formula  method  remark  result
4H-SiC(0001) contacted by HfB<sub>2</sub>  r2SCAN  -  interfacial energy 1.59 J/m²
C2/m Nb2Se(001) on P41212 SiO2(100)  r²SCAN+rVV10  -  shortest film–substrate distance 2.04 angstrom
Cu alloyed with Au (T = 450 K)  r2SCAN  -  free energy of grain boundary segregation -0.335 eV; ΔE<sub>seg</sub> (deepest site) -0.631 eV; solute relaxation volume 7.035 Å³
monolayer α-In2Se3 (octahedral In down) on Ti(11-20)  r²SCAN+rVV10  the sheet didn't stay whole  rigid work of separation 6.627 J/m²; vertical distance between the monolayer and the surface 0.865 angstrom; work function Φ of the contact 3.318 eV; ΔE<sub>vac</sub> on adding the sheet 1.138 eV